compound	case	method	d(Cl–Pt_surf) [Å]	vertical distance above the highest heavy atom of the adsorbate-free surface [Å]
bare Pt(111)	Cl atom (bonded to 3 Pt of the surface) of adsorbed atomic Cl, coverage 0.94 per nm²	r²SCAN+rVV10	2.46	1.8